{"compound": "wurtzite Zn0.67Mg0.33O with Li on 8.33% of the cation sites and compensating vacancies on 4.17% of the O sites", "system": "fully relaxed Zn28Mg16Li4O46 supercell, one special quasi-random structure", "method": "r2SCAN+rVV10", "mean Z*⊥(O), perpendicular to c [e]": -1.93, "mean Z*∥(O), parallel to c [e]": -1.99}
{"compound": "vacuum-separated HfO2 (001) slab containing 6 cation planes and constructed from the non-centrosymmetric orthorhombic structure (space group Pca2_1)", "system": "polar axis c, 1×2 cell, with 2 × (OH⁻ added on the positive face and H⁺ added on the negative face), doped with 1 Nb for Hf and 1 N for O per 52 Å² cell, dopants in the outermost cation layer at the polarization's positive face", "method": "one-shot HSE06 on r2SCAN+rVV10 orbitals and geometries", "remark": "not checked against measurements; includes a lasting rearrangement of the host; sensitive to the arrangement of H; the k-mesh can miss a band edge", "ionization energy at the positive polar face [eV]": 7.15, "ionization energy of the negative polar surface [eV]": 6.64, "electron affinity (EA) on the face with positive polarisation charge [eV]": 2.20, "χ (P⁻ surface) [eV]": 1.69, "calculated band gap (counting any surface states) [eV]": 5.0}
{"compound": "the B20 CoSi(001) / 7.8 O atoms per nm² / B20 CoSi(001) junction", "system": "listed from the bottom up, close-packed rows parallel", "method": "LDA + Landauer transport", "remark": "the same calculation in r2SCAN missed its lab check on sharp joins of pure metals; an idealized interface; sensitive to the cell, as the crystal has few channels; its magnetic state is unsure; a lower structure may exist", "spin-up resistance-area product [fΩ m²]": 54.9, "RA of the spin-down channel alone [fΩ m²]": 68.2}
{"compound": "SiCH3* dissociation to CH3* and Si* on NiSi(111) with mixed Ni/Si termination", "method": "harmonic transition-state theory on rev-vdW-DF2", "remark": "this method missed its lab check on barriers", "log10(kf/s⁻¹) at 200 °C": 0.0, "log10(kf/s⁻¹) at 300 °C": 2.1, "log10(kf/s⁻¹) at 400 °C": 3.6, "log10 kb (s⁻¹ per site, unit coverages) at 300 °C": -0.3}
{"compound": "perovskite-phase BiAlO3", "system": "R3c, stress-free", "method": "r2SCAN+rVV10", "remark": "not checked against measurements", "effective co-ordination number of aluminum": 5.9, "largest aluminum shift from the ideal position [Å]": 0.15, "largest oxygen shift from the ideal position [Å]": 0.22}
{"compound": "amorphous InGaZnO_x (In/Ga/Zn molar ratio 1/2/1)", "system": "Ga atom (bonded to 5 O; 2.57 Å from the defect) at interstitial H (charge -1; as a hydroxyl; nearest metals Ga at 2.5 Å, Ga at 2.6 Å, Ga at 2.6 Å, Ga at 2.6 Å and In at 2.6 Å)", "method": "DFT-r2SCAN", "remark": "not checked against measurements; a learned potential made the glass; metals trap two of the electrons, and in HSE06 such forms are almost never as stable as charge +1; without the cell's charged background, about 0.2 eV higher per unit of positive charge; with the core hole its sign may differ", "Ga 1s XPS binding energy shift (initial-state approximation) referenced to the mean of all Ga sites in the defect-free film [eV]": -0.14, "initial-state gallium 1s core-electron binding energy minus that of the same atom without the defect [eV]": -0.04}
{"compound": "amorphous-phase InGaZnO4", "system": "Ga atom (bonded to 4 O; 3.80 Å from the defect) at interstitial H (charge -1; as H on metal; nearest metals Ga at 1.8 Å, In at 2.0 Å, Zn at 2.3 Å, Ga at 2.9 Å and In at 3.2 Å)", "method": "DFT-r2SCAN", "remark": "such values missed their lab check; a learned potential made the glass; usually not the lowest form at this charge; includes a lasting rearrangement of the glass; the sign means little, as η is near 1", "⁷¹Ga quadrupolar coupling constant C_Q [MHz]": 17.3, "asymmetry parameter η of the electric field gradient tensor": 0.99}
{"compound": "nickel monoaluminide", "space_group": "#221", "system": "stretched equally in all directions within (111), thickness unconstrained", "method": "DFT-r2SCAN", "remark": "past the first instability in r2SCAN", "strain energy Es at biaxial strain ε = 10% [meV per atom]": 229.6, "strain energy Es at biaxial strain ε = 12% [meV per atom]": 314.2, "strain energy Es at biaxial strain ε = 14% [meV per atom]": 406.1, "strain energy Es at biaxial strain ε = 16% [meV per atom]": 503.5, "strain energy Es at biaxial strain ε = 18% [meV per atom]": 604.1, "strain energy Es at biaxial strain ε = 20% [meV per atom]": 707.0}
{"compound": "HZO", "space_group": "#4", "system": "As-on-Hf substitution (As(Hf)), alloy with an ordered atomic arrangement", "method": "DFT-HSE06", "remark": "this method missed its lab check", "maximum stable charge state [e]": 1, "minimum stable charge state [e]": -1}
{"compound": "gas-phase dissociative ionization e⁻ + InMe(dmae) → In(dmae)⁺ + CH3 + 2 e⁻", "system": "dmae: 2-dimethylaminoethoxo", "method": "B2GP-PLYP-D3(BJ)//ωB97X-D3(BJ)", "remark": "not checked against measurements", "0 K thermochemical threshold energy [eV]": 8.25}
{"compound": "amorphous InGaZnO_x (In/Ga/Zn molar ratio 3/1/2)", "system": "In atom (bonded to 6 O; 2.61 Å from the defect) at an O vacancy holding one H (charge +1; as H on metal; the missing O was bonded to 3 In and 1 Zn; nearest metals Zn at 1.7 Å, In at 2.2 Å, In at 2.5 Å, In at 2.6 Å and In at 3.4 Å)", "method": "DFT-r2SCAN", "remark": "not checked against measurements; a learned potential made the glass; includes a lasting rearrangement of the glass; without the cell's charged background, about 0.2 eV higher per unit of positive charge; with the core hole its sign may differ", "In 1s XPS binding energy shift (initial-state approximation) referenced to the mean of all In sites in the defect-free film [eV]": 0.01, "initial-state indium 1s core-electron binding energy minus that of the same atom without the defect [eV]": -0.01}
{"compound": "C2* → 2 C* on the Si-terminated NbSi2(10-12) surface", "method": "rev-vdW-DF2", "remark": "this method missed its lab check; the saddle has no imaginary mode on a rigid slab", "reaction barrier measured from the adsorbed reactant [eV]": 1.43}
{"compound": "clean GaN(11-20)", "system": "reaction Ge (adatom) + Ga (top layer) → Ge (top layer) + Ga (adatom) (an adatom's exchange into the top layer), 1.14 nm² cell", "method": "r2SCAN+rVV10", "zero-point energy difference between transition state and initial state [eV]": -0.03, "zero-point correction to ΔE_rxn [eV]": 0.01}
{"compound": "pristine TiN(100)", "system": "reaction [C6H4N3]* + MoO2Cl2 → Cl* + [C6H4N3]MoO2Cl* at a full inhibitor layer of benzotriazole (bound by benzotriazole → C6H4N3* + ½ H2; 5.0 per nm²), less one molecule per cell,, lateral cell area: 1.78 nm²", "method": "r2SCAN+rVV10", "remark": "not checked against measurements; an unconfirmed saddle; its electronic state is in doubt", "reaction barrier from the adsorbed state [eV]": 1.35}
{"compound": "gas-phase dissociative ionization e⁻ + SiH2(iBu) → SiH(iBu) + H⁺ + 2 e⁻", "method": "B2GP-PLYP-D3(BJ)//ωB97X-D3(BJ)", "remark": "not checked against measurements", "0 K thermochemical threshold energy [eV]": 16.45}
{"compound": "gas-phase ion-pair formation e⁻ + HfCpBr2 → HfCpBr⁺ + Br⁻ + e⁻", "method": "ωB97M-V//ωB97X-D3(BJ)", "remark": "not checked against measurements", "0 K thermochemical threshold energy [eV]": 7.74}
{"compound": "one Pd adatom on freestanding monolayer h-BN with a single V_B, in-plane lattice expanded by 6% biaxially", "method": "HSE06+rVV10 on r2SCAN+rVV10 geometries", "remark": "not checked against measurements; leaving the opening costs more", "through-sheet diffusion barrier from where the atom lands [eV]": 0.56}
{"compound": "the reaction NH3* → NH2* + H* on Si-terminated NiSi2(111)", "method": "harmonic transition-state theory on r2SCAN+rVV10//rev-vdW-DF2", "remark": "the same calculation in rev-vdW-DF2 missed its lab check on barriers", "log10(kf/s⁻¹) at 200 °C": 3.9, "log10(kf/s⁻¹) at 300 °C": 5.3, "log10(kf/s⁻¹) at 400 °C": 6.3, "log10 kb (s⁻¹ per site, unit coverages) at 300 °C": 0.8, "log10 of the fraction of gas-phase collisions with the surface that lead to reaction at 300 °C": -2.4}
{"compound": "BaCu8As4", "space_group": "I4/m", "system": "r2SCAN structure", "method": "r2SCAN+SOC", "Sharvin conductance per unit area through the (001) plane [×10¹⁵ S/m²]": 0.466, "Sharvin conductance per unit area through the (100) plane [×10¹⁵ S/m²]": 0.229, "Sharvin conductance per unit area through the (110) plane [×10¹⁵ S/m²]": 0.235, "Sharvin conductance per unit area through the (101) plane [×10¹⁵ S/m²]": 0.451, "Sharvin conductance per unit area through the (111) plane [×10¹⁵ S/m²]": 0.436}
{"compound": "substitutional Al_N in a TiN(111)/o-Hf0.5Zr0.5O2/TiN(111) stack", "system": "interface 1, electrode-side interfacial plane, coordination 6 Ti, 6.3×10^13 cm^-2", "method": "DFT-r2SCAN", "remark": "one site in one model; the defect moves or rebonds away from this site; includes another atom's leaving its site", "shortest bond length of the Al atom, to N [Å]": 2, "Q_Bader(Al) [e]": 0.48}
{"compound": "unsupported 5-cation-layer ZrO2 (100) slab cleaved from the tetragonal P42/nmc phase", "system": "orientation given in the axes of a 3.6 × 3.6 × 5.2 Å cell, both faces clean", "method": "r2SCAN+rVV10", "remark": "not checked against measurements", "average surface M–O_3c bond length [Å]": 2.17, "mean Bader charge of 3-coordinate oxygen at the surface [e]": -1.32}
{"compound": "P42/nmc tetragonal Hf0.5Zr0.5O2, Gd on 6.25% of cation sites, compensating O vacancies on 1.56% of O sites", "system": "polar-phase (111) in-plane lattice, ε∥ = +1%, this phase in its lowest-energy epitaxial orientation, single quasirandom Hf15Zr15Gd2O63 supercell", "method": "DFT-r2SCAN", "remark": "the same calculation in r2SCAN+rVV10 missed its lab check; the tetragonal cell is distorted, and is tetragonal only on average", "average clamped static dielectric constant": 39.6, "strain-clamped static relative permittivity normal to the film, c axis at about 55° to the normal": 37.2, "minimum principal value of the static relative permittivity tensor at fixed strain": 20.0, "intermediate principal low-frequency dielectric constant at constant strain, ionic plus electronic": 48.8, "highest principal component of the static clamped-strain permittivity": 50.1}
{"compound": "Ca- and Mo-codoped o-HfO2 (Pca2₁), Ca at 6.25% and Mo at 6.25% of the cation sublattice", "system": "no applied stress, one quasirandom Hf28Ca2Mo2O64 supercell, single-domain homogeneous reversal by way of the T phase (P4_2/nmc)", "method": "DFT (LDA)", "remark": "not checked against measurements", "energy barrier for polarization reversal [meV per formula unit]": 44.1, "relative energy of the reversed state (initial state = 0, dopants not redistributed) [meV per formula unit]": -8.0, "ferroelectric polarization Ps along c, half of the total reversal 2P_s [μC/cm2]": 56.5}
{"compound": "gas-phase dissociative ionization e⁻ + GaF3(OMe2) → GaF3⁺ + Me2O + 2 e⁻", "method": "PBE0-D3(BJ)//ωB97X-D3(BJ)", "remark": "not checked against measurements", "0 K thermochemical threshold energy [eV]": 14.88}